First-principles data

1. Ta((CH3)3CN)(N(CH3)2)3 adsorbed on Si-terminated TaSi2(10-12): rev-vdW-DF2 minimum adsorbate–surface Ta–Si distance 3.00 Å, minimum Ta-Ta bond length between adsorbate and surface 3.32 Å, minimum adsorbate–surface N–Si distance 1.88 Å, C–C bond length in the adsorbate 1.54 Å, length of the longest Ta-N bond within the adsorbed species 2.31 Å, length of the longest C-N bond within the adsorbed species 1.48 Å
2. TaF5 adsorbate on a bare silicon (100) substrate, p(2×2) buckled-dimer surface, intact molecule, surface coverage 0.85 nm^-2: r2SCAN+rVV10 (remark: partly dissociated, with a bond stretched by over 18%) shortest Ta-Si bond length between adsorbate and surface 2.70 Å, shortest F-Si bond length between adsorbate and surface 1.71 Å, largest Ta-F bond length change upon adsorption 0.450 Å